Formula & Symmetry & System & expt. & Theory & Remark & Result \\
\hline
Ba₂YBiO₆ & P4/mmm, tetragonal & P4/mmm order with 33% unlike pairs & - & DFT (LDA) & doubtful & density of states within about 0.4 eV of the Fermi energy 0.164 states/eV per atom \\
lautite (CuAsS) & Pnma & -0.5% biaxial strain in the (010) plane & - & DFT-r2SCAN & - & density of states within about 0.4 eV of the Fermi energy 0.077 states/eV per atom; strain energy Es 0.549 meV atom⁻¹; avg. in-plane stress (+ = tension) -0.770 GPa \\
Sn₅Si₆ & C2/c, monoclinic & - & - & DFT-PBE & - & density of states within about 0.4 eV of the Fermi energy 0.461 states/eV per atom \\
HfZrNbN₃ & P-3m1, trigonal & - & - & vdW-DF-cx & - & density of states within about 0.4 eV of the Fermi energy 0.391 states/eV per atom \\
B2 MgY & Pm-3m & started as CsCl type & shear modulus 26.8 GPa (Voigt average from measured stiffnesses), C11 53.3 GPa, C12 36.4 GPa, C44 39 GPa & RPBE & - & density of states within about 0.4 eV of the Fermi energy 1.072 states/eV per atom; G_VRH 22.23 GPa; polycrystalline Young's modulus (Hill) 56.16 GPa; elastic stiffness constant C11 52.13 GPa; elastic stiffness constant C12 33.24 GPa; elastic stiffness constant C44 38.94 GPa \\
FeCoPt₂ & Cmmm, orthorhombic & - & - & DFT-r2SCAN & - & density of states within about 0.4 eV of the Fermi energy 0.664 states/eV per atom; spin polarization P close to the Fermi level -56.99 %; maximum local spin moment 3.350 μ_B \\
CaPdCoAs2 & P-4m2 & - & - & optB86b-vdW & - & density of states within about 0.4 eV of the Fermi energy 0.676 states/eV per atom; maximum local spin moment 1.153 μ_B \\
MgAl & Fd-3m, cubic & - & - & DFT-PBEsol & - & density of states within about 0.4 eV of the Fermi energy 0.464 states/eV per atom \\
In₂Al₄N₃As₃ & Cm, monoclinic & - & - & DFT-r2SCAN & - & density of states within about 0.4 eV of the Fermi energy 0.032 states/eV per atom \\
YFeNi4N8 & F-43m & - & - & DFT-PBE & - & density of states within about 0.4 eV of the Fermi energy 0.418 states/eV per atom \\
Nb₂WMoS₈ & Pmm2, orthorhombic & - & - & revTPSS & doubtful & density of states within about 0.4 eV of the Fermi energy 0.434 states/eV per atom \\
MnFe₂CoNi₈ & P4/mmm, tetragonal & - & - & DFT-PBE & - & density of states within about 0.4 eV of the Fermi energy 0.902 states/eV per atom; spin polarization P close to the Fermi level -37.98 %; maximum local spin moment 3.144 μ_B \\
La₄PbSb₂ & I-42d, tetragonal & +1.6% biaxial strain in the (001) plane & - & RPBE & doubtful: the average over energy may be far from the value at the Fermi level itself, and can even change the other way & density of states within about 0.4 eV of the Fermi energy 0.826 states/eV per atom \\
Ti₃C₂Si & P6₃/mmc, hexagonal & +1.6% biaxial strain in the (0001) plane & - & DFT-PBEsol & - & density of states within about 0.4 eV of the Fermi energy 0.306 states/eV per atom; strain energy Es 7.490 meV atom⁻¹; avg. in-plane stress (+ = tension) 6.348 GPa \\
LaAl₂P & P6₂22, hexagonal & - & - & DFT-PBE & - & density of states within about 0.4 eV of the Fermi energy 0.586 states/eV per atom \\
alpha-gallium & - & - & - & DFT-PBE & - & density of states within about 0.4 eV of the Fermi energy 0.226 states/eV per atom \\